DFT results

With HSE06@PBE, we obtain for monoclinic Mo₂S₃Se (C2/m) a calculated smallest direct gap of 1.877 eV. Calculations on neutral interstitial carbon in trigonal SnSi₅C₆ (P3m1) (cell size N_atoms = 36) with PBE yield a largest shift of a host atom of 0.605 Å. With PET-OMat-S (machine-learned potential), we obtain for neutral interstitial copper in chalcopyrite copper thiogallate (32-atom supercell, referenced to the pure elements) a defect formation energy of 1.97 eV. With SevenNet-l3i5+D3(BJ) (machine-learned potential), we obtain for trigonal Hf₂Se₃S (P-3m1) an elastic constant C44 of 12.59 GPa, a highest zone-centre vibration of the computed cell of 303.4 cm⁻¹ and an energy of mixing from HfS2 and HfSe2 in the P-3m1 structure of 5.437 meV/atom.